Calculated properties

Crystal  Space group  Functional  Remark  Result
sodium nickel cobalt fluoride (Na2NiCoF8)  Cmmm  r2SCAN+U  -  effective hole mass along the crystallographic c axis 4.1 mₑ
Ag3PO4  P-43n  r2SCAN with spin–orbit coupling  -  valence-band spin splitting 0.00 meV; conduction-electron spin splitting 0.00 meV
Sc-Au-Al compound ScAu2Al2  P4/nmm  r²SCAN  -  3d-projected local density of states at the Fermi level per eV per scandium atom 1.06; 5d-projected local density of states at the Fermi level per eV per gold atom 0.095; 3p-projected local density of states at the Fermi level per eV per aluminum atom 0.36
Na3SbO4  P2/c  r²SCAN  -  principal component of the electric field gradient at the antimony site 8.72 ×10²¹ V/m²; asymmetry parameter of the electric field gradient at Sb 0.50; unsigned quadrupole coupling constant (QCC) of Sb 114 MHz; highest zero-field quadrupole resonance frequency of the Sb nuclei 32.9 MHz
CaPaTaS6  P-31c  r2SCAN+rVV10  -  electron DOS effective mass 13 mₑ; NC (300 K) 1.2e+21 cm⁻³; energy of the next conduction band above the lowest one 0.00 eV; hole eff. mass 2.2 mₑ; hole density-of-states effective mass 6.7 mₑ; valence band effective density of states Nv at 300 K 4.3e+20 cm⁻³
K4NaI5  R-3m  r2SCAN with spin–orbit coupling  -  r²SCAN energy gap with spin-orbit interaction 4.27 eV
CaPb3Cl4F4  P4mm  r2SCAN shifted to the HSE06 gap  -  index of refraction at 589 nm for light polarized perpendicular to the c-axis 2.07; refractive index along the c axis at 589 nm 1.98
potassium lead neptunium bromide (KPb2NpBr8)  P2/m  r2SCAN+U  -  number of 5f electrons per neptunium atom in filled states 4.2; barycentre of the filled part of the Np 5f band referenced to the valence band edge Ev -0.38 eV; number of 4p electrons per bromine atom in filled states 5.4; barycentre of the filled part of the Br 4p band referenced to the valence band edge Ev -2.26 eV
magnesium indium vanadium oxide (MgInVO4)  P4_122  r2SCAN+U  -  formation energy relative to the convex hull 21 meV per atom; density 5.23 g/cm^3
Mg-Ir-Pd-Zn compound MgIrPdZn  F-43m  r²SCAN  -  D(EF) 0.32 per eV per atom
C8H18N4O6  P2_1/c  r2SCAN+rVV10  -  number of 2p electrons per nitrogen atom in filled states 3.6; barycentre of the filled part of the N 2p band referenced to the valence band edge Ev -4.57 eV
dysprosium copper silicide (Dy3Cu4Si4)  Immm  r²SCAN  -  absorption cross section per unit volume of a small sphere in water from 400 to 700 nm 12 μm²/μm³; absorption cross section per unit volume of a small sphere in water from 700 to 1350 nm 4.9 μm²/μm³
yttrium cobalt silicide (Y2CoSi3)  P6/mmm  r²SCAN  -  absorption cross section per unit volume of a small sphere in water from 400 to 700 nm 14 μm²/μm³; absorption cross section per unit volume of a small sphere in water from 700 to 1350 nm 6.9 μm²/μm³
Pd-Au-In compound PdAu3In2  C2/m  r²SCAN  -  unscreened Drude plasma frequency ħω_p 5.81 eV; lowest bare plasma energy over all polarisations 4.91 eV; position of the lowest plasmon resonance 10.42 eV; −ε1/ε2 at 633 nm 1.1; fraction of incident sunlight absorbed by an opaque specimen 25 %; daylight transmittance of a 10 nm film 29 %
Cr2Ni3Rh4  C2/m  r²SCAN  -  3d-projected local density of states at the Fermi level per eV per chromium atom 0.82; 3d-projected local density of states at the Fermi level per eV per nickel atom 0.97; 4d-projected local density of states at the Fermi level per eV per rhodium atom 0.71
Yb-Ni-Ga compound Yb4Ni10Ga21  C2/m  r²SCAN  One compound that might be among its lowest competing phases, Yb2Ni5Ga5 (structure by analogy, space group Pm, with 36 atoms in its primitive cell), went uncalculated, so the energy above the hull may be too low  formation energy relative to the convex hull 20 meV per atom
Ti-Ni-Rh-Au compound TiNiRhAu  Pmmm  r²SCAN  -  shear modulus 103 GPa; elastic modulus 266 GPa; Poisson's coefficient ν 0.29; density 12.1 g/cm^3; bulk modulus 213 GPa; universal anisotropy 0.42
SrPd7Sb2P2  C2/m  r²SCAN  -  (ρλ)_max (worst transport axis) 26.5 ×10⁻¹⁶ Ω m²
FrNaFe2Cl8  C2/m  r2SCAN+U+rVV10  -  largest sphere-integrated spin magnetic moment 3.90 μ_B
CsPrSiTe4  P2_1/m  r2SCAN+rVV10  -  average volume per atom 37.6 A^3/atom
La2ZnSn  P4/mmm  r²SCAN  -  unscreened Drude plasma frequency ħω_p 2.98 eV; lowest bare plasma energy over all polarisations 2.89 eV; position of the lowest plasmon resonance 12.11 eV; −ε1/ε2 at 633 nm 0.18; fraction of incident sunlight absorbed by an opaque specimen 42 %; daylight transmittance of a 10 nm film 26 %
Ca2Pt2Ag  Immm  r²SCAN  -  C11 149 GPa; C12 99.1 GPa; C13 44.6 GPa; C22 135 GPa; C23 50.8 GPa; C33 120 GPa
KFe(CO)3(CN)3  R-3  r2SCAN+rVV10 shifted to the HSE06 gap  -  direct-transition absorption onset at α = 1 × 10⁴ cm⁻¹ 5.91 eV; theoretical optical absorption onset relative to Eg 0.00 eV; direct-transition absorption onset at α = 10 × 10⁴ cm⁻¹ 6.00 eV; optical absorption coefficient for vertical transitions at a wavelength of 589 nm 0.00 per μm; η_max of an ideal 0.5 μm thick solar cell (direct transitions only) 0.0 %
terbium chromium silicide (TbCr2Si2)  I4/mmm  r²SCAN  -  shear modulus 71.2 GPa; elastic modulus 173 GPa; Poisson's coefficient ν 0.22; density 6.23 g/cm^3; bulk modulus 102 GPa; universal anisotropy 0.46